| crystal | symmetry | case | theory | remark | DOS within ~0.2 eV of E_F [states/eV per atom] |
|---|---|---|---|---|---|
| Ti7Bi | I4/mmm | +3% biaxial strain in the (110) plane | rVV10 | doubtful: the average over energy may be far from the value at the Fermi level itself, and can even change the other way | 1.396 |